RhNb₃S₆ (rhodium niobium sulfide) (space group P6₃22) | r2SCAN meta-GGA | magnetic moment: 0.00 Bohr magnetons per atom
intermetallic KPt₂Cd₄ (space group P4/mmm) | r2SCAN meta-GGA | magnetic moment: 0.00 Bohr magnetons per atom